First-principles data

BaSrMgLaTe4 (space group P2/m); HSE06; calculated E$_{gap}$ 0.0 eV
CoPrSi (space group P4/nmm, #129); HISS; calculated E$_{gap}$ 0.0 eV
Nb$_{2}$CaKO$_{6}$ (space group Cmmm, #65), +4.5% shear deformation between [010] and [001]; optB86b-vdW; calculated E$_{gap}$ 0.0 eV
Cu$_{3}$Fe (space group I4/mmm, #139); PBEsol; calculated E$_{gap}$ 0.0 eV
double perovskite RuLa$_{2}$LiO$_{6}$, under uniaxial strain of +2% in the [100] direction, other dimensions fixed; HSE06; calculated E$_{gap}$ 2.3 eV
SnAs$_{4}$Se$_{7}$ (space group P-3m1, #164), under uniaxial strain of +2.4% in the [11-20] direction, other dimensions fixed; HSE06; calculated E$_{gap}$ 0.4 eV
Pd$_{5}$Co (space group R32, #155), under biaxial strain of -3% in the (0001) plane; PBEsol+DMFT; calculated E$_{gap}$ 0.0 eV
MgSiO$_{3}$ post-perovskite (space group Cmcm, #63), under biaxial strain of -1% in the (001) plane; PBEsol; calculated E$_{gap}$ 5.1 eV; vs experiment: unstrained MgSiO3 (enstatite, Pbca): band gap 8.8 eV (300 K, normal-incidence specular reflectance)